Compound & Space group & Case & Functional & Remark & Result \\
\hline
(101) face of alpha-cristobalite SiO2 with 2.4 O-bound trimethylsilyl groups and 2.4 OH groups per square nanometre & - & N atom (in a molecule with no bond to the surface; bonded to C and W; one of 2 alike) of intact adsorbed W(NtBu)2(NMe2)2, coverage 0.61 per nm² & r2SCAN+rVV10 & one of several forms of this termination & bond length N-C 1.43 Å; bond length N-W 1.77 Å; height above the adsorbate-free surface's top heavy atom 3.0 Å \\
pristine molybdenum (110) substrate & - & N atom (in C8H20N2Si; bonded to 2 C and Si) of reacted SiH2(NEt2)2 (split into C8H21N2Si (on Mo) and H (on Mo)), coverage 0.65 per nm² & r2SCAN+rVV10 & other products may be lower & bond length N-C 1.46 Å; bond length N-Si 1.72 Å; height above the adsorbate-free surface's top heavy atom 3.6 Å \\
bare Co(0001) & - & N atom (bonded to 3 C, and to Co of the surface) of intact adsorbed NMe3, coverage 1.19 per nm² & r2SCAN+rVV10 & - & bond length N-C 1.47 Å; bond length N-Co (to the surface) 2.19 Å; height above the adsorbate-free surface's top heavy atom 2.4 Å \\
hafnium zirconate (HfZrO4) & Pc & nearest-neighbor C(O)–N(O) pair, polar orthorhombic phase, Hf and Zr in alternate (001) planes, charge -1, at a 4-fold site of O and a 3-fold site of O, C1 symmetry & RPBE at r2SCAN's lattice & - & bond length N-C (at the defect) 1.514 Å \\
Si(100)-(2×1):F with F–Si–Si–F dimers & - & N atom (bonded to 2 C and Zr; one of 3 alike) of intact adsorbed Zr(NMe2)4, coverage 0.85 per nm² & r2SCAN+rVV10 & at best metastable, as a reacted form is lower & bond length N-C 1.45 Å; bond length N-Zr 2.07 Å; height above the adsorbate-free surface's top heavy atom 3.4 Å \\
clean NiSi(010) (Pnma setting, b the shortest axis) & - & N atom (bonded to 2 C and Zr) of intact adsorbed ZrCp(NMe2)3, coverage 0.44 per nm² & r2SCAN+rVV10 & the thin slab distorts; the surface is metastable, as it has a lower form; partly dissociated, with a bond stretched by over 18% & bond length N-C 1.46 Å; bond length N-Zr 2.08 Å; height above the adsorbate-free surface's top heavy atom 3.8 Å \\
hydroxylated wurtzite ZnO(0001) (5.6 bridging OH/nm²) & - & N atom (in C9H17N2Zr; bonded to 2 C and Zr, and to Zn of the surface; one of 2 alike) of the adsorbed product of the step O-H* + ZrCp(NMe2)3 → O-Zr(C5H5)(NMe2)2* + HNMe2, coverage 0.92 per nm² & r2SCAN+rVV10 & the slab has an unscreened polarization field; the product may have lower forms & bond length N-C 1.47 Å; bond length N-Zr 2.46 Å; bond length N-Zn (to the surface) 2.06 Å; height above the adsorbate-free surface's top heavy atom 0.9 Å \\
3C-SiC & F-43m & interstitial N, 3C polytype, charge -1, C1 symmetry & RPBE at r2SCAN's lattice & - & bond length N-C (at the defect) 1.430 Å \\